First-principles data

GaAl2Sb3 (space group Cc) by DFT-PBEsol -> ΔE vs. Cm order 0.095 meV atom⁻¹
PdPt3GeSi (space group Pmma) by MACE-MPA-0 (machine-learned potential) -> bulk elastic modulus 182 GPa
SiGe (space group C2/c), at 1.5 GPa by MS2 (remark: doubtful) -> electron effective mass m* 0.26 m0
BaPbO2 (space group R-3m) by PBE+D3(BJ) -> lowest ω_opt(Γ) (< 0 if imaginary) -120.7 1/cm
CdPbS2 (space group P4/mmm) by DFT-PBE (remark: without LO-TO splitting) -> ω_max(Γ) 175 1/cm
ordered W0.5Mo0.5S1.25Se0.75 (space group Pm), uniaxially strained by -1.2% along [100] by GFN1-xTB (tight binding) -> computed band-gap energy 1.40 eV
CsCrMo2O8 (space group P-3m1) by PBE+U -> formation energy per atom -2.23 eV per atom
BaPbTi2O6 (space group P4/mmm), under 15 GPa pressure by optB88-vdW -> computed band-gap energy 1.93 eV